Simulation summary

compound & symmetry & method & remark & result \\
\hline
tetragonal InYN$_2$ & P4/mmm, #123 & LDA & - & lowest ω$_{opt}$(Γ) (< 0 if imaginary) 113.3 1/cm \\
tetragonal CuMnCa$_2$O$_6$ & P4/mmm, #123 & GGA-PBE & doubtful: it includes the strain energy of another functional's geometry & E$_f$ -1.82 eV/atom \\